Simulation summary

We ran r2SCAN+rVV10 on polar orthorhombic (Pca21) Hf0.5Zr0.5O2 with Al on 6.25% of the cation sites and compensating vacancies on 1.56% of the O sites ((111) film at -1% biaxial strain, one quasi-random Hf15Zr15Al2O63 cell, single domain, axis 1 the long one and 3 along the polarization as counted from fluorite) and found that its frozen-ion piezoelectric stress coefficient e33 is 0.56 C/m², its internal-strain term of e33 is -2.52 C/m² and its C33 (clamped-ion) is 461 GPa. We ran r2SCAN+rVV10 on wz-AlN with a cation-site B concentration of 8.33% ((0001) monodomain film, in-plane biaxial strain +3%, a single quasi-random Al$_{44}$B$_{4}$N$_{48}$ configuration) and found that its frozen-ion piezoelectric stress coefficient e33 is -0.29 C/m², its internal-strain term of e33 is 2.43 C/m² and its C33 (clamped-ion) is 438 GPa. We ran r2SCAN+rVV10 on Zn/Ge co-substituted wurtzite AlN with cation-site fractions of 25% Zn and 25% Ge (stress-free, Al$_{24}$Zn$_{12}$Ge$_{12}$N$_{48}$ SQS supercell, one configuration, monodomain) and found that its frozen-ion piezoelectric stress coefficient e33 is -0.68 C/m², its internal-strain term of e33 is 1.64 C/m² and its C33 (clamped-ion) is 467 GPa. We ran r2SCAN+rVV10 on wz-AlN with a cation-site Sc concentration of 25% ((0001) monodomain film, in-plane biaxial strain -3%, a single quasi-random Al$_{36}$Sc$_{12}$N$_{48}$ configuration) and found that its frozen-ion piezoelectric stress coefficient e33 is -0.69 C/m², its internal-strain term of e33 is 2.07 C/m² and its C33 (clamped-ion) is 440 GPa. When wurtzite Al0.67Sc0.33N with Mg on 8.33% of the cation sites and Si on 8.33% of the cation sites (stress-free, one quasi-random Al24Sc16Si4Mg4N48 cell, single domain) is calculated with r2SCAN+rVV10, the frozen-ion piezoelectric stress coefficient e33 is -0.51 C/m², the internal-strain term of e33 is 3.13 C/m² and the C33 (clamped-ion) is 364 GPa. We ran r2SCAN+rVV10 on polar orthorhombic (Pca21) Hf0.75Zr0.25O2 with Ba on 3.12% of the cation sites and compensating vacancies on 1.56% of the O sites (stress-free, one quasi-random Hf23Zr8BaO63 cell, single domain, axis 1 the long one and 3 along the polarization as counted from fluorite) and found that its frozen-ion piezoelectric stress coefficient e33 is 0.59 C/m², its internal-strain term of e33 is -2.08 C/m² and its C33 (clamped-ion) is 430 GPa. When Zn/Ti co-substituted wurtzite AlN with cation-site fractions of 8.33% Zn and 8.33% Ti ((0001) monodomain film, in-plane biaxial strain +2%, a single quasi-random Al$_{40}$Zn$_{4}$Ti$_{4}$N$_{48}$ configuration) is calculated with r2SCAN+rVV10, the frozen-ion piezoelectric stress coefficient e33 is -0.45 C/m², the internal-strain term of e33 is 2.69 C/m² and the C33 (clamped-ion) is 410 GPa. We ran r2SCAN+rVV10 on Ge-doped polar orthorhombic Hf$_{0.5}$Zr$_{0.5}$O$_{2}$ (Pca2₁) with Ge on 6.25% of cation sites ((111)-oriented film, ε = -1% (biaxial), one Hf$_{15}$Zr$_{15}$Ge$_{2}$O$_{64}$ special quasirandom structure, monodomain, x1 along the long cell axis, x3 along P referenced to fluorite) and found that its frozen-ion piezoelectric stress coefficient e33 is 0.59 C/m², its internal-strain term of e33 is -2.61 C/m² and its C33 (clamped-ion) is 458 GPa. We ran r2SCAN+rVV10 on Ge-doped polar orthorhombic ZrO$_{2}$ (Pca2₁) with Ge on 6.25% of cation sites ((111)-oriented film, ε = -2% (biaxial), one Zr$_{30}$Ge$_{2}$O$_{64}$ special quasirandom structure, monodomain, x1 along the long cell axis, x3 along P referenced to fluorite) and found that its frozen-ion piezoelectric stress coefficient e33 is 0.60 C/m², its internal-strain term of e33 is -3.57 C/m² and its C33 (clamped-ion) is 458 GPa. We ran r2SCAN+rVV10 on polar orthorhombic (Pca21) Hf0.5Zr0.5O2 with Zn on 3.12% of the cation sites and compensating vacancies on 1.56% of the O sites ((001) film at -2% biaxial strain, one quasi-random Zr16Hf15ZnO63 cell, single domain, axis 1 the long one and 3 along the polarization as counted from fluorite) and found that its frozen-ion piezoelectric stress coefficient e33 is 0.64 C/m², its internal-strain term of e33 is -1.40 C/m² and its C33 (clamped-ion) is 447 GPa. We ran r2SCAN+rVV10 on the polar Pca2₁ phase of Hf$_{0.5}$Zr$_{0.5}$O$_{2}$ with 9.38 cat.% Be and compensating vacancies on 4.69% of O sites (σ = 0, Zr$_{15}$Hf$_{14}$Be$_{3}$O$_{61}$ SQS (one configuration), monodomain, direction 1 = longest axis, direction 3 = +P defined from the fluorite structure) and found that its frozen-ion piezoelectric stress coefficient e33 is 0.39 C/m², its internal-strain term of e33 is -1.14 C/m² and its C33 (clamped-ion) is 417 GPa. When polar orthorhombic (Pca21) HfO2 with Ce on 12.5% of the cation sites ((001) film at +2% biaxial strain, one quasi-random Hf28Ce4O64 cell, single domain, axis 1 the long one and 3 along the polarization as counted from fluorite) is calculated with r2SCAN+rVV10, the frozen-ion piezoelectric stress coefficient e33 is 0.57 C/m², the internal-strain term of e33 is -2.86 C/m² and the C33 (clamped-ion) is 415 GPa. When Zn/Si co-substituted wurtzite AlN with cation-site fractions of 8.33% Zn and 8.33% Si ((0001) monodomain film, in-plane biaxial strain -1%, a single quasi-random Al$_{40}$Zn$_{4}$Si$_{4}$N$_{48}$ configuration) is calculated with r2SCAN+rVV10, the frozen-ion piezoelectric stress coefficient e33 is -0.53 C/m², the internal-strain term of e33 is 1.75 C/m² and the C33 (clamped-ion) is 504 GPa. When wurtzite Al$_{0.67}$Sc$_{0.33}$N with Zn on 18.8% of the cation sites and compensating vacancies on 6.25% of the N sites (stress-free, Al$_{23}$Sc$_{16}$Zn$_{9}$N$_{45}$ SQS supercell, one configuration, monodomain) is calculated with r2SCAN+rVV10, the frozen-ion piezoelectric stress coefficient e33 is -0.38 C/m², the internal-strain term of e33 is 2.77 C/m² and the C33 (clamped-ion) is 315 GPa. We ran r2SCAN+rVV10 on wz-AlN with a cation-site Sc concentration of 33.3% ((0001) monodomain film, in-plane biaxial strain -2%, a single quasi-random Al$_{32}$Sc$_{16}$N$_{48}$ configuration) and found that its frozen-ion piezoelectric stress coefficient e33 is -0.65 C/m², its internal-strain term of e33 is 2.46 C/m² and its C33 (clamped-ion) is 393 GPa. We ran r2SCAN+rVV10 on Mg/Zr co-substituted wurtzite AlN with cation-site fractions of 8.33% Mg and 8.33% Zr ((0001) monodomain film, in-plane biaxial strain -2%, a single quasi-random Al$_{40}$Mg$_{4}$Zr$_{4}$N$_{48}$ configuration) and found that its frozen-ion piezoelectric stress coefficient e33 is -0.56 C/m², its internal-strain term of e33 is 2.05 C/m² and its C33 (clamped-ion) is 466 GPa. We ran r2SCAN+rVV10 on polar orthorhombic (Pca21) HfO2 with Be on 6.25% of the cation sites and compensating vacancies on 3.12% of the O sites (stress-free, one quasi-random Hf30Be2O62 cell, single domain, axis 1 the long one and 3 along the polarization as counted from fluorite) and found that its frozen-ion piezoelectric stress coefficient e33 is 0.54 C/m², its internal-strain term of e33 is -1.71 C/m² and its C33 (clamped-ion) is 450 GPa. When cation-substituted wurtzite AlN with 25 Mg and 25 Hf atoms per 100 cation sites and all dopants in every other cation layer perpendicular to the c axis (relaxed lattice, Al$_{24}$Mg$_{12}$Hf$_{12}$N$_{48}$ simulation cell, single ferroelectric domain) is calculated with r2SCAN+rVV10, the frozen-ion piezoelectric stress coefficient e33 is -0.50 C/m², the internal-strain term of e33 is 2.59 C/m² and the C33 (clamped-ion) is 366 GPa. We ran r2SCAN+rVV10 on Mg/W co-substituted wurtzite AlN with cation-site fractions of 6.25% Mg and 2.08% W (stress-free, Al$_{44}$Mg$_{3}$WN$_{48}$ SQS supercell, one configuration, monodomain) and found that its frozen-ion piezoelectric stress coefficient e33 is -0.42 C/m², its internal-strain term of e33 is 2.09 C/m² and its C33 (clamped-ion) is 455 GPa. When the polar Pca2₁ phase of Hf$_{0.5}$Zr$_{0.5}$O$_{2}$ with 3.12 cat.% Ca and compensating vacancies on 1.56% of O sites ((001)-oriented film, ε = +3% (biaxial), one Zr$_{16}$Hf$_{15}$CaO$_{63}$ special quasirandom structure, monodomain, x1 along the long cell axis, x3 along P referenced to fluorite) is calculated with r2SCAN+rVV10, the frozen-ion piezoelectric stress coefficient e33 is 0.52 C/m², the internal-strain term of e33 is -2.97 C/m² and the C33 (clamped-ion) is 400 GPa. When the polar Pca2₁ phase of ZrO$_{2}$ with 6.25 cat.% Mg and compensating vacancies on 3.12% of O sites ((001)-oriented film, ε = +2% (biaxial), one Zr$_{30}$Mg$_{2}$O$_{62}$ special quasirandom structure, monodomain, x1 along the long cell axis, x3 along P referenced to fluorite) is calculated with r2SCAN+rVV10, the frozen-ion piezoelectric stress coefficient e33 is 0.49 C/m², the internal-strain term of e33 is -2.10 C/m² and the C33 (clamped-ion) is 403 GPa. We ran r2SCAN+rVV10 on the polar Pca2₁ phase of ZrO$_{2}$ with 3.12 cat.% Cd and compensating vacancies on 1.56% of O sites (σ = 0, Zr$_{31}$CdO$_{63}$ SQS (one configuration), monodomain, direction 1 = longest axis, direction 3 = +P defined from the fluorite structure) and found that its frozen-ion piezoelectric stress coefficient e33 is 0.62 C/m², its internal-strain term of e33 is -2.08 C/m² and its C33 (clamped-ion) is 413 GPa. We ran r2SCAN+rVV10 on the polar Pca2₁ phase of HfO$_{2}$ with 6.25 cat.% Er and compensating vacancies on 1.56% of O sites (σ = 0, Hf$_{30}$Er$_{2}$O$_{63}$ SQS (one configuration), monodomain, direction 1 = longest axis, direction 3 = +P defined from the fluorite structure) and found that its frozen-ion piezoelectric stress coefficient e33 is 0.58 C/m², its internal-strain term of e33 is -1.91 C/m² and its C33 (clamped-ion) is 444 GPa. When Ca/Hf co-substituted wurtzite AlN with cation-site fractions of 16.7% Ca and 16.7% Hf ((0001) monodomain film, in-plane biaxial strain +1%, a single quasi-random Al$_{32}$Ca$_{8}$Hf$_{8}$N$_{48}$ configuration) is calculated with r2SCAN+rVV10, the frozen-ion piezoelectric stress coefficient e33 is -0.45 C/m², the internal-strain term of e33 is 2.42 C/m² and the C33 (clamped-ion) is 362 GPa.